Computed values

With r2SCAN meta-GGA, we obtain for a (010)-oriented surface of AgGaTeSe [Cc] (remark: on (010), next to Ga and Se) an E<sub>ads</sub>(dissociated H<sub>2</sub>, adjacent fragments, r2SCAN) of 0.37 eV. Calculations on SiBr<sub>2</sub>F<sub>2</sub> [C2/c] with HSE06 hybrid DFT yield a calculated smallest direct gap of 6.28 eV and a calculated E<sub>g</sub> (with SOC) of 6.14 eV. Calculations on the (201) surface of Y5Ir3 [P4/ncc] with r2SCAN meta-GGA yield a surface energy σ of 1.29 J/m^2. With r2SCAN meta-GGA, we obtain for CaRu4Bi12 [Im-3] an average energy of a set of vacancies of 1.58 eV. With r2SCAN meta-GGA, we obtain for the (120) surface of orthorhombic ZnSiN2 [Pna21] a surface energy σ of 2.22 J/m^2. Calculations on GdMn<sub>3</sub>V<sub>4</sub>O<sub>12</sub> [Im-3] with HSE06 hybrid DFT yield a volume per atom of 10.2 Å³/atom. Calculations on the (100) surface of Gd2GeB2O8 [Pbcn] with r2SCAN meta-GGA yield an ionization potential of 7.04 eV. With r²SCAN+rVV10, we obtain for a (111)-oriented surface of PrSnGe [Cmcm] a surface energy σ of 0.87 J/m^2.